formula, space group, system, method, remark, result
SrFe2TiO6, "R32, No. 155", -, PBEsol, -, volume 10.4 Å^3/atom
AgAuCu3Al5, Cm, -2% biaxial strain in the (100) plane, PET-OMat-S (machine-learned potential), -, volume 15.1 Å^3/atom
GaSbSeTe2, Imm2, -, PBEsol, -, volume 26.5 Å^3/atom
BaCaSn2O6, "P4/mmm, No. 123", -, PBE, -, volume 14.4 Å^3/atom
Mo4S4SeTe3, "Cm, No. 8", -1.6% (100) biaxial strain, PBE+D3(BJ), -, E_strained − E_unstrained 7.489 meV atom⁻¹; average in-plane stress (tensile positive) -3.701 GPa
cubic potassium cadmium fluoride, -, external pressure of 6 GPa, LDA, -, electron effective mass 0.45 mₑ
Ge13Si, "R3m, No. 160", "(10-10) biaxial strain, ε_∥ = +3%, ε_⊥ = 0", PBEsol0, -, calculated energy band gap 0.70 eV
SrO2 (strontium peroxide), "Cmmm, No. 65", external pressure of 4 GPa, LDA, -, enthalpy relative to the I4/mmm phase 135.4 meV atom⁻¹
Ti8C5, "R-3m, No. 166", -, SCAN, "doubtful: the average over energy may be far from the value at the Fermi level itself, and can even change the other way", electronic DOS in a window of about ±0.4 eV centered on the Fermi energy 0.458 states/eV per atom
Pb2HfSnO6, P4mm, P4mm order with 33% unlike pairs, PBEsol, -, energy relative to the I4mm ordering 8.732 meV atom⁻¹
ordered Si0.125Ge0.875, "Cm, No. 8", "(010) biaxial strain, ε_∥ = +2%, ε_⊥ = 0", PET-OMAD-S (machine-learned potential), -, E_strained − E_unstrained 8.628 meV atom⁻¹; average in-plane stress (tensile positive) 2.924 GPa
Ti2IrPdSi4, "Pm, No. 6", +3% (001) biaxial strain, r2SCAN, -, volume 14.8 Å^3/atom
AuInO2, "R-3m, No. 166", -3% axial strain along [11-20] at fixed cross-section, PBEsol, -, calculated energy band gap 0.00 eV
Hf2Ta3Nb2C7, I4mm, -, PBEsol, -, a-axis length 3.172 Å; c-axis length 31.41 Å; crystallographic density D_x 12.29 g/cm3; average nearest-neighbour interatomic distance 2.220 Å; minimum first-shell distance around Hf 2.244 Å; distance from hafnium to the furthest atom in its first coordination sphere 2.290 Å
CuAlTe2, P3m1, -3% biaxial strain in the (0001) plane, PBE, without LO-TO splitting, highest phonon wavenumber at q = 0 (without LO–TO splitting) 351 cm^-1
Ti4CrMoN6, "C2/m, No. 12", +3.6% axial strain along [100] at fixed cross-section, PBEsol, -, average nearest-neighbour interatomic distance 2.091 Å; minimum first-shell distance around Mo 2.152 Å; distance from molybdenum to the furthest atom in its first coordination sphere 2.222 Å